DFT results

Compound	Case	Functional	Remark	Solute-induced increase in specific grain boundary resistance [fΩ m²]	Specific resistance [fΩ m²]	Electron reflection coefficient R (mean) [%]	G/A (Landauer) [×10¹⁵ S/m²]
B at the Σ11 (332)[1-10] symmetric tilt grain boundary in bcc Mo	interstitial, 4.3 solute atoms per nm²	PBEsol + Landauer transport	the same calculation in r2SCAN missed its lab check on pure metals' clean boundaries; may not be converged	0.135	1.02	56.0	0.5487